DFT results

- LaIr2SnSb in P4/nmm: r2SCAN states at the Fermi level 0.49 per eV per atom
- Zr2MgSc3 in P4/mmm, tetragonal: r2SCAN states at the Fermi level 1.11 per eV per atom
- In3PdSc3Ge2 in P-62m, hexagonal: r2SCAN states at the Fermi level 0.49 per eV per atom
- AgPtCa4 in P4/mmm, tetragonal: r2SCAN states at the Fermi level 0.43 per eV per atom